Simulation summary

[harmonic transition-state theory on RPBE//rev-vdW-DF2] the reaction Ru(Cp)* → Ru(cyclo[CCHCHCHCH])* + H* on Ru(0001) precovered with 3.9 O per nm², 1.02 nm² cell: log10 of the rate constant of the forward reaction in s⁻¹ at 200 °C = -1.0, log10 of the rate constant of the forward reaction in s⁻¹ at 300 °C = 1.3, log10 of the rate constant of the forward reaction in s⁻¹ at 400 °C = 2.9, log10(k_rev/s⁻¹) at 300 °C, per site at unit coverages = 13.1
[r2SCAN+rVV10] organosilica glass (SiCOH) with Si:CH3 = 3:2 (model composition Si27C18O45H54), reaction Si-CH3 + CH3OH → Si-OCH3 + CH4 of one molecule with one Si-CH3 bond, minimum over the sampled bonds of this type (remark: barely checked against measurements; the glass is a bond-switching model; probably about 0.2 eV too low, to judge by coupled cluster on molecules): energy of the transition state with respect to the separated reactants (free molecule and glass) = 1.39 eV
[LDA] rutile TiO2 with 2 Ti replaced by Y and 1 by W in a supercell of 8 formula units, energetically preferred among the configurations studied, no residual stress, space group No. 44 (Imm2), a ≤ b (ideal rutile host axes), monodomain at 0 K with strain held fixed (remark: the same calculation in r2SCAN+rVV10 missed its lab check; the cell is polar, so this may be a frozen ferroelectric's response; undoped rutile TiO2 comes out much too soft): relative permittivity εr in the b direction from the D–E chord between ±1 MV/cm = 43.7, induced polarization ΔPb at 1 MV/cm (E ∥ b, polarity with the weaker response) = 3.75 μC/cm², stored energy density at 1 MV/cm along the b axis for the stiffer field polarity = 1.84 J/cm³, field-induced polarization at 1 MV/cm along b in the softer sense = 3.80 μC/cm², dielectric energy density at 1 MV/cm applied in the more easily polarised sense of the b axis = 1.88 J/cm³
[detailed balance with unit sticking on rev-vdW-DF2] HMe-amd adsorbed on Ir(111), HMe-amd: N,N'-dimethylacetamidine (remark: this method missed its lab check on binding energies): log10 of the desorption rate constant in s⁻¹ at 200 °C = -2.6, log10 of the desorption rate constant in s⁻¹ at 300 °C = 1.4, log10 of the desorption rate constant in s⁻¹ at 400 °C = 4.2
[r2SCAN] a-InZnO (In:Zn = 1:2), O atom (bonded to 1 In and 3 Zn; 3.14 Å from the defect) at an O vacancy holding one H (charge +1; as H on metal; the missing O was bonded to 2 In and 2 Zn; nearest metals Zn at 2.0 Å, Zn at 2.1 Å, In at 2.1 Å, In at 2.4 Å and Zn at 3.4 Å) (remark: such values missed their lab check; a learned potential made the glass; the sign means little, as η is near 1): ¹⁷O NMR quadrupolar coupling parameter C_Q = -1.42 MHz, electric field gradient asymmetry parameter = 0.97
[rev-vdW-DF2] WCl6 adsorbed on a bare NiAl(110) slab, coverage 1.08 per nm², reacted: split into WCl4 (on Al and Ni) and 2 × Cl (on Al and Ni), 2 W-Cl bonds opened (remark: the same calculation in r2SCAN+rVV10 missed its lab check; other products may be lower): reactive chemisorption energy, gas-phase reference (negative = exothermic) = -3.36 eV
[r2SCAN (VASP)] C (Fd-3m), In on C's site at the intrinsic stacking fault on (111), charge -1: Bader charge on In at the site closest to the fault plane = 1.3 e, minimum In–C separation for the site nearest the fault plane = 1.899 Å, off-site shift Δr(In) at the site closest to the fault = 0.02 Å, indium Bader net charge away from the fault (bulk-like site) = 1.3 e, shortest In–C bond length far from the fault = 1.895 Å, In off-site displacement (far from the fault plane) = 0.01 Å
[HSE06] wurtzite aluminum nitride, migration of the As_N–V_N pair, path: the lowest for long-range travel within one plane, charge +1 (remark: a rival form or path lies close; not checked against measurements): ΔP_min, lowest principal value of the transition-state elastic dipole tensor less the orientational average of the ground-state one (P > 0 for expansion) = -2.1 eV, intermediate principal component of the activation elastic dipole, saddle point minus orientation-averaged ground state (positive if it expands the crystal) = 1.7 eV, max. principal value of the migration dipole tensor, transition state minus orientational average of the ground state (> 0 for expansion) = 18.8 eV
[rev-vdW-DF2//r2SCAN+rVV10] a-SiO2 (4.1 OH/nm²), MoO2Cl2 adsorbed on a full inhibitor layer of (dimethylamino)trimethylsilane (bound by SiMe3(NMe2) + H* → SiC3H9* + C2H7N; 2.8 per nm²), less one molecule per cell,, 1.45 nm² of surface per supercell (remark: not checked against measurements; one patch of a glass that a learned potential made; the slab has a lower form): molecular adsorption energy (negative if bound) = -0.35 eV
[scalar-relativistic r2SCAN] isolated neutral K–Sn atom pair, lowest-energy state found, separate α and β spatial orbitals: ⟨S²⟩(R = 0.25 Å) = 0.75, ⟨S²⟩(R = 0.3 Å) = 0.75, ⟨S²⟩(R = 0.35 Å) = 0.75, ⟨S²⟩(R = 0.4 Å) = 0.75, ⟨S²⟩(R = 0.45 Å) = 0.76, ⟨S²⟩(R = 0.5 Å) = 3.76
[harmonic transition-state theory on rev-vdW-DF2] the reaction CH3N* → CH3* + N* on Mo/N-terminated β-Mo2N(001) (remark: this method missed its lab check on barriers): log10 of the rate constant of the forward reaction in s⁻¹ at 200 °C = 2.3, log10 of the rate constant of the forward reaction in s⁻¹ at 300 °C = 4.1, log10 of the rate constant of the forward reaction in s⁻¹ at 400 °C = 5.4, log10(k_rev/s⁻¹) at 300 °C, per site at unit coverages = 0.7
[RPBE] NH adsorbed on a bare TiN(100) slab, molecular adsorption, coverage 0.86 nm⁻² (remark: a bond of the surface opens): shortest bond from adsorbate N to surface Ti = 1.72 Å
[harmonic transition-state theory on r2SCAN+rVV10//rev-vdW-DF2] CH(ads) → C(ads) + H(ads) on Rh(111) covered with 6.0 I atoms nm⁻², slab area 1.01 × 10⁻¹⁴ cm² per cell (remark: the same calculation in rev-vdW-DF2 missed its lab check on clean surfaces' barriers; the slab's lower magnetic state isn't used): log10 of the rate constant of the forward reaction in s⁻¹ at 200 °C = -0.1, log10 of the rate constant of the forward reaction in s⁻¹ at 300 °C = 2.3, log10 of the rate constant of the forward reaction in s⁻¹ at 400 °C = 3.9, log10(k_rev/s⁻¹) at 300 °C, per site at unit coverages = 6.9
[transition-state theory on rev-vdW-DF2//r2SCAN+rVV10] bare Cu(111), reaction Hf(NMe2)4 → C8H23HfN4* + H* (by C-H scission; Hf(NMe2)4 = tetrakis(dimethylamido)hafnium) at a full inhibitor layer of pyridine (bound by pyridine → C5H4N* + ½ H2; 4.7 per nm²), 1.48 nm² cell, gas at 10 Pa (remark: not checked against measurements; a product has no bond to the surface, and might desorb; the inhibitors move aside, over an unknown barrier; with estimated vibrations): log10 kr (reverse reaction, kr in s⁻¹) at 250 °C = 7.3
[HSE06-D3(BJ)//r2SCAN+rVV10] wurtzite CoO(0001) with 5.7 bridging OH per nm² (a model of cobalt's native oxide), reaction [C2H3O2]* + MoCl5 → Cl* + [C2H3O2]MoCl4* at a full inhibitor layer of acetic acid (bound by AcOH + OH* → C2H3O2* + H2O; 5.7 per nm²), 1.40 nm² cell (remark: not checked against measurements; from a constrained structure, not a true saddle; its electronic state is in doubt): ETS relative to the separated reactants = 0.39 eV
[r2SCAN+rVV10] β-Si3N4(0001) slab with coverages of 6.0 nm⁻² for Si-H and 6.0 nm⁻² for NH, reaction N-H* + HfCl4 → N-HfCl3* + HCl, 1.50 nm² of surface per supercell (remark: this method missed its lab check on barriers; a lower path may exist): barrier height measured from the adsorbed state = 2.17 eV, ETS relative to the separated reactants = 1.51 eV
[RPBE on rescaled r2SCAN geometries] titanium monosilicide (Pnma, No. 62), one H atom captured by the Si monovacancy, nearest neighbors of H: 3 Ti (remark: not checked against measurements): ZPE-uncorrected E_bind(H_i–vacancy) with attraction taken as positive = 1.07 eV, zero-point-corrected vacancy binding energy E_bind of interstitial H (ZPE from r2SCAN, positive when binding is favorable) = 1.07 eV
[ωB97M-V//ωB97X-D3(BJ)] gas-phase elimination of an atomic hydrogen anion from Si2H5Cl⁻ to leave SiH2ClSiH2, parent molecule: chlorodisilane (remark: not checked against measurements): D(0 K) = 3.15 eV
[HSE06 on r2SCAN geometries] amorphous phase of In-Ga-Zn-O with 4:1:1 cation stoichiometry, In atom (bonded to 6 O; 3.63 Å from the defect) at an O vacancy holding two H (charge 0; as two H on metals; the missing O was bonded to 4 In; nearest metals In at 2.2 Å, In at 2.2 Å, In at 2.2 Å, In at 2.3 Å and In at 3.7 Å) (remark: such values missed their lab check, which had only other elements; a learned potential made the glass; includes a lasting rearrangement of the glass): C_Q(¹¹⁵In) = -193 MHz
[ωB97X-D3(BJ)] gas-phase reaction Hf(CH3O)3Cp + Si(NH2)4 → Hf(CH3O)3(NH2) + Si(NH2)3(cyclo[CHCHCHCHCH]), second reactant: a molecular model of an amino group; surface modeled: silicon nitride (remark: another of the model's groups binds in the highest saddle, which may lie too low): singlet TS entropy with respect to the isolated reactants (step 2 of 2, 298 K, 1 bar) = -192.2 J/(mol K), change in zero-point energy from the free reactants to the transition state of step 2 of 2 on the singlet surface = -0.6 kJ mol⁻¹
[r2SCAN ΔSCF on r2SCAN+rVV10 geometries] Si(100)-(2×1), with one H on each dimer atom, Cl atom (in C3H7Cl2Si; bonded to Si; one of 2 alike) of the adsorbed product of the step Si-H* + Si(nPr)Cl3 → Si-Si(nPr)Cl2* + HCl, coverage 0.85 per nm² (remark: its lab check passed, but had no case like this; the product may have lower forms): Cl 2p3/2 XPS binding energy referred to the vacuum level of the surface before adsorption and calibrated to a single measured peak = 204.23 eV
[r2SCAN+rVV10] otherwise H-covered Ge(001)-2×1, reaction SiH3Cl(g) → SiH2Cl* + H* (dissociative adsorption) at the two atoms of one dimer (bare Ge and bare Ge), 2.56 nm² cell (remark: not checked against measurements): E_ads of the unreacted molecule (negative = bound) = -0.40 eV, reaction energy with the separated reactants as the zero of energy, to the product = -1.76 eV
[optB88-vdW//rev-vdW-DF2] layer of H(ads) on Si-terminated hex-MoSi2(10-11), slab area 1.07 × 10⁻¹⁴ cm² per cell (remark: not checked against measurements): mean formation energy per adsorbate at 0.9 per nm², against H2(g) = -0.43 eV, mean formation energy per adsorbate at 3.7 per nm², against H2(g) = -0.38 eV, mean formation energy per adsorbate at 5.6 per nm², against H2(g) = -0.34 eV, mean formation energy per adsorbate at 11.2 per nm², against H2(g) = -0.26 eV, mean formation energy per adsorbate at 13.1 per nm², against H2(g) = -0.23 eV, mean formation energy per adsorbate at 15.0 per nm², against H2(g) = -0.22 eV
[ωB97M-V//ωB97X-D3(BJ)] the gas-phase dissociation GeF2Br2⁻ → GeFBr2⁻ + F (remark: not checked against measurements): D(0 K) = 3.31 eV